Computed values

crystal	symmetry	functional	remark	result
YFeRhGe₂	I-4m2	DFT-r2SCAN	-	average spin moment per Fe atom including induced moments 3.19 μB
Cd₆FeO₈	I4/mmm	r²SCAN+U	-	average spin moment per Fe atom including induced moments 4 μB
InSnMoO₆	P4₂nm	r²SCAN+U	-	average spin moment per Mo atom including induced moments 1 μB
Na₂AgP₂O₇	C2/c	DFT-r2SCAN	-	average spin moment per Ag atom including induced moments 1 μB
Ag₂MnSiS₄	I-42m	DFT-r2SCAN	-	average spin moment per Mn atom including induced moments 5 μB
lithium copper vanadate	Imma	r²SCAN+U	-	average spin moment per Cu atom including induced moments 1 μB
Mn₂CrF₆	P4₂/mnm	r²SCAN+U	-	average spin moment per Mn atom including induced moments 5 μB; average spin moment per Cr atom including induced moments 4 μB
Sr₂FeVO₆	P4/mmm	DFT-r2SCAN	-	average spin moment per Fe atom including induced moments 4.82 μB
AgCoF₄	C2/m	r²SCAN+U	-	average spin moment per Co atom including induced moments 4 μB
Na₄FeO₃	Cc	r²SCAN+U	-	average spin moment per Fe atom including induced moments 4 μB
BaCr₂P₂	I4/mmm	DFT-r2SCAN	With all its spins parallel, the crystal lies 129 meV per spin above this order in r2SCAN, which is far more than in the model. So its spins don't follow the model, and none of these values can be relied on	average spin moment per Cr atom including induced moments 2.99 μB
KNaGdNbO₅	P4/nmm	DFT-r2SCAN	-	average spin moment per Gd atom including induced moments 7 μB
iron(III) oxyfluoride	Pmmn	DFT-r2SCAN	-	average spin moment per Fe atom including induced moments 4.78 μB
KMnSe₂	P-1	DFT-r2SCAN	With all its spins parallel, the crystal lies 47 meV per spin above this order in r2SCAN+rVV10, which is far less than in the model. So its spins don't follow the model, and none of these values can be relied on	average spin moment per Mn atom including induced moments 3.72 μB
NaNd₂OsO₆	P2₁/c	DFT-r2SCAN	-	average spin moment per Os atom including induced moments 3 μB
CsCrGeTe₃	P2₁/m	r²SCAN+rVV10	-	average spin moment per Cr atom including induced moments 3 μB
GaMoO₄	I4₁md	r²SCAN+U	-	average spin moment per Mo atom including induced moments 1 μB
NaCrGe₂O₆	C2/c	r²SCAN+U	-	average spin moment per Cr atom including induced moments 3 μB
NbV₂Fe₃	P4/mmm	DFT-r2SCAN	-	average spin moment per V atom including induced moments 1.49 μB
Pd₅Pt	C2/m	DFT-r2SCAN	-	average spin moment per Pt atom including induced moments 0.48 μB
CaY₂RhO₆	P2₁/c	DFT-r2SCAN	-	average spin moment per Rh atom including induced moments 1 μB
SrTcO₃	Pm-3m	DFT-r2SCAN	-	average spin moment per Tc atom including induced moments 2.53 μB
AuGe(PO₄)₂	C2/m	DFT-r2SCAN	-	average spin moment per Au atom including induced moments 1 μB
SrCrP₂O₇	P2₁/c	r²SCAN+U	Some of its fitted couplings may be false, so none of these values can be relied on	average spin moment per Cr atom including induced moments 4 μB